DFT results

Crystal, System, Theory, Remark, "Isotropic part of the 69Ga hyperfine tensor at the atom with the largest spin, charge state 0 [MHz]"
an N vacancy near the interface of pseudomorphic Al0.5Ga0.5N on GaN(0001), "6.1 Å into the GaN from interface 2, the N face, (000-1), of GaN against Al0.5Ga0.5N, at a site bonded to 4 Ga", HSE06 hybrid DFT, one site in one model; this method missed its lab check, 799.1